DFT results

HSE06 ΔSCF on r2SCAN+rVV10 geometries run on bare monoclinic HfO2(001), C atom (bonded to 2 C and O) of intact adsorbed acetylacetone (enol), coverage 0.95 per nm² (remark: not checked against measurements; the surface is metastable, as it has a lower form; at best metastable, as a reacted form is lower; a bond of the surface opens) finished: C 1s core-level shift relative to C bonded to O and 2 C in gas-phase Hacac (heavy-atom neighbors at 1.31, 1.38 and 1.49 Å) = -1.10 eV
HISS run on F_O in a-InGaZnO₄ (cooling rate 3 K/ps), original site bonds O–Ga 1.82 Å, O–Zn 1.91 Å, O–In 2.07 Å, EF = E_CBM, chemical potentials from ½F₂ and ½O₂ (remark: a learned potential made the glass; not checked against measurements; one site in one model) finished: formation energy in charge state +1 = 0.24 eV